DFT results

Formula	Space group	System	Method	Result
Sc$_6$AtO$_{12}$	No. 148	-	r2SCAN meta-GGA	volume per atom 12 Å³/atom
AuRu(PO$_4$)$_2$	No. 2	recoil-free γ-ray resonance absorption by gold-197	r2SCAN meta-GGA	quadrupole splitting (QS) at the Au site -2.21 mm/s; V$_{zz}$(Au) -19.9 ×10²¹ V/m²; asymmetry parameter of the electric field gradient at Au 0.55
neodymium orthotantalate (NdTaO$_4$)	No. 15	-	r2SCAN meta-GGA	h⁺ polaron eff. mass 7.1 mₑ
Y2IrAgGa4	Amm2	193Ir Mössbauer spectrum	r2SCAN meta-GGA	quadrupole splitting (QS) at the Ir site 1.98 mm/s; V$_{zz}$(Ir) 12.2 ×10²¹ V/m²; asymmetry parameter of the electric field gradient at Ir 0.57